Th4Bi3 (I-43d) by r2SCAN+rVV10 → mass density 11.35 g/cm^3, formation energy with respect to competing phases 67 meV/atom, cohesive energy of the solid 5.29 eV per atom, DOS at EF 0.89 per eV per atom
LaZn9Al2 (I41/amd) by DFT (LDA) → volume per atom 15 Å^3/atom
Ge3Te4 (R-3m) by r2SCAN+rVV10 (remark: without scattering by electrons; metallic, and in good metals electrons carry most of the heat; the lattice part leaves out scattering by electrons, so may be too high) → Wiedemann–Franz estimate of the electron thermal conductivity in r2SCAN at room temperature 10.00 W/(m K), lattice thermal conductivity κL in the c direction at room temperature from the phonon BTE with the r2SCAN functional 0.57 W/(m K)
Mg2HgSe3 (Cc) by r2SCANh (remark: without LO-TO splitting) → highest-frequency Γ mode without LO–TO splitting 300 cm^-1